| Formula | Space group | Case | Method | Remark | Surface energy σ [J m⁻²] |
|---|---|---|---|---|---|
| hexagonal Ga₃Pt₂Sc₃ (101̄0) | P6̄2m | film thickness 12.2 Å | HSE06 | doubtful: it includes the strain energy of another functional's geometry | 1.65 |